Computed values

Within r2SCAN+rVV10, monoclinic C₁₁H₁₃N₂O₅PZn (space group P2₁, No. 4) is found to have a distance between the nearest nitrogen and hydrogen atoms of 1.01 Å, a distance between the nearest hydrogen and carbon atoms of 1.08 Å, a distance between the nearest carbon and oxygen atoms of 1.24 Å, a distance between the nearest nitrogen and carbon atoms of 1.37 Å, a C–C nearest-neighbor distance of 1.38 Å and a distance between the nearest hydrogen and phosphorus atoms of 1.40 Å. triclinic HgInAlTe₂Se₂ (space group P1, No. 1) was studied in r2SCAN+rVV10, where its E_f equals -0.55 eV/atom. C9H10N3O9Sm (space group P-1) was studied in r2SCAN+rVV10, where its Sm 5d orbital occupancy per atom equals 1.2, its centroid of the occupied Sm 5d PDOS (E_VBM = 0) equals -4.16 eV, its C 2p orbital occupancy per atom equals 2.5, its centroid of the occupied C 2p PDOS (E_VBM = 0) equals -5.01 eV, its O 2p orbital occupancy per atom equals 4.8 and its centroid of the occupied O 2p PDOS (E_VBM = 0) equals -3.49 eV. monoclinic U₂As (space group P2₁/m, No. 11) was studied in r²SCAN, where its calculated energy gap including spin-orbit interaction equals 0.00 eV. ErNiP (space group P63/mmc) was studied in r²SCAN, where its real permittivity ε′ at 633 nm equals -1.6 and its Im(ε) at 633 nm equals 16. Within r2SCAN+rVV10, NaAcSe2 (space group I41/amd) is found to have a valence-band separation Ev1 − Ev2 of 0.00 eV. Within r²SCAN, Sc6As2Te3S (space group C2/m) is found to have a C11 of 173 GPa, a C12 of 29.8 GPa, a C13 of 37.7 GPa, a C22 of 146 GPa, a C23 of 62.9 GPa and a C33 of 139 GPa. Within r2SCAN+rVV10, Cd2TeS (space group R3m) is found to have a calculated direct gap Eg,dir with spin-orbit coupling included of 0.17 eV. Ca4Au3In (space group Pmmm) was studied in r²SCAN, where its volume equals 24.6 Å³ per atom. Within r²SCAN, tetragonal Ca₂NbPt₃Ge₄ (space group P-4m2, No. 115) is found to have an E_f of -0.76 eV/atom. monoclinic C₁₁H₁₁N₃O₆S (space group Cc, No. 9) was studied in r²SCAN, where its electronic band gap at the r2SCAN level without SOC equals 1.97 eV. orthorhombic Ca₃RhGa₂ (space group Pnma, No. 62) was studied in r²SCAN, where its density of states at the Fermi level equals 0.60 per eV per atom. Within r²SCAN, Mg4Ni2Sn5 (space group P2/m) is found to have a CIE L* of 88, a redness (a*) of 0.00, a yellowness (b*) of 0.00 and a chroma C* of 0.00. orthorhombic CuZrTiO₅ (space group P2₁2₁2₁, No. 19) was studied in r2SCAN+U, where its net magnetization equals 0.00 μ_B/atom. Within r2SCAN+rVV10, orthorhombic Sr₂BiGaS₅ (space group Cmc2₁, No. 36) is found to have a B0 of 51 GPa. Within r²SCAN, cubic K₂LuIrO₆ (space group Fm-3m, No. 225) is found to have a density of states at the Fermi level of 0.47 per eV per atom.